DFT results

Task: estimate the HSE06 result for NbAuAl [#187].
Answer: calculated bandgap energy 0.00 eV

Q: What does GGA-PBEsol give for a neutral Rh-on-Ti antisite in TiRhCu2 [P4/mmm] (32-atom cell, from the pure elements)?
A: The formation energy E_f is 1.07 eV.

Task: estimate the revTPSS result for SrCaNCl [R3m] (remark: doubtful: it includes the strain energy of another functional's geometry).
Answer: heat of formation -1.55 eV/atom

Q: What does HISS give for Ru substituting for Ir (RuIr) (4-fold site) in Y2Ir3PdGa4 [#21] (1 out of 9)?
A: The DOS near EF (about ±0.4 eV) is 0.386 states/eV per atom.

Q: What does GGA-PBEsol give for a (010)-oriented Pb3Sn2SeTe4 surface [#44] (thickness t = 12.6 Å)?
A: The electron affinity χ is 3.68 eV.

Q: What does HSE06 give for Fe3Co2Ni [P4mm]?
A: The calculated bandgap energy is 0.00 eV.

Q: What does GGA-PBEsol give for a (100)-oriented TiTa2Nb2 surface [#12] (thickness t = 13.4 Å)?
A: The WF is 3.95 eV.

Q: What does HSE06 give for In substituting for Mo in β-MoSi2 [P6222] (1 in 9)?
A: The calculated energy gap between occupied and unoccupied states is 0.000 eV.

Q: What does GGA-PBEsol give for a (101)-oriented film of RhAuIn4 (slab thickness ca. 7 Å, Miller indices {111} in the underlying cubic lattice, Al substitution at the outermost In positions)?
A: The average nearest-neighbor distance is 2.614 Å, the height difference Δz between the highest and lowest atoms is 5.201 Å and the substituent–host nearest-neighbor distance in the film is 2.467 Å.

Q: What does HSE06 give for a (110)-oriented film of Hf5RuRh4 (~9 Å thick, outermost Rh replaced by Ni)?
A: The WF is 3.81 eV.

Task: estimate the GGA-PBEsol result for K2PtI2Br2 [#65].
Answer: speed of sound (shear waves, polycrystal) 1.156 km s⁻¹ and θD from the mean sound velocity 115.9 K

Q: What does LDA give for a (110)-oriented CuZnAs surface [#216] (thickness t = 6.1 Å)?
A: The DOS near EF (about ±0.2 eV) is 0.262 states/eV per atom.

Task: estimate the r2SCAN+rVV10 result for Te substituting for Hf in 1T-HfSe2 [P-3m1] (25% Te).
Answer: lattice constant a 3.820 Å, unit cell dimension c 6.186 Å, doped-site bond distance d_avg, averaged over the 6 nearest neighbours 2.758 Å and volume change per atom 3.304 %

Task: estimate the r²SCAN result for a (11-20)-oriented Ti2TaMo3 surface [#156] (thickness t = 6.8 Å).
Answer: surface formation energy 2.54 J/m2

Q: What does HISS give for the (110) surface of MgLa2Y [P4mm] (5.2 Å film) (remark: doubtful: it includes the strain energy of another functional's geometry)?
A: The surface formation energy is 0.78 J/m2.

Task: estimate the GGA-PBEsol result for a (11-20)-oriented InAl3P3Sb surface [#160] (thickness t = 6.1 Å).
Answer: ionization potential (IP) 5.15 eV

Task: estimate the r²SCAN result for Ir substituting for Ti (IrTi) in ramsdellite-type titania (1 out of 8).
Answer: energy of substitution 8.05 eV

Task: estimate the r²SCAN result for CaNiO3 [#167].
Answer: volume per atom 10.0 A^3/atom

Q: What does r²SCAN give for LaCu2P2 [P-3m1]?
A: The DOS near EF (about ±0.2 eV) is 0.575 states/eV per atom.

Q: What does GGA-PBEsol give for Ba3LaS4 [#13] (remark: without LO-TO splitting)?
A: The maximum zone-center phonon frequency (no LO-TO splitting) is 236 cm⁻¹.

Q: What does GGA-PBEsol give for a (111) film of Ni6Zn2N (about 12 Å thick (on the ordered crystal's own axes), with Co for the outermost Ni)?
A: The average nearest-neighbor distance is 1.998 Å, the height difference Δz between the highest and lowest atoms is 10.80 Å and the substituent–host nearest-neighbor distance in the film is 1.813 Å.

Task: estimate the r2SCAN+rVV10+SOC result for an isolated sheet of Sn2PtSe6 [#162] (number of layers: 4).
Answer: electron affinity χ 4.77 eV

Q: What does r2SCAN+rVV10 give for a (010)-oriented CaNi2In2 surface [#12] (thickness t = 8.0 Å)?
A: The surface formation energy is 1.27 J/m2.

Task: estimate the TASK result for a (100)-oriented film of Fe3Ir (~8 Å thick ({0001} of the parent hexagonal lattice)).
Answer: DOS near EF (about ±0.2 eV) 0.934 states/eV per atom, spin polarization around the Fermi energy -59.98 % and maximum spin magnetic moment on a single atom 3.171 Bohr magnetons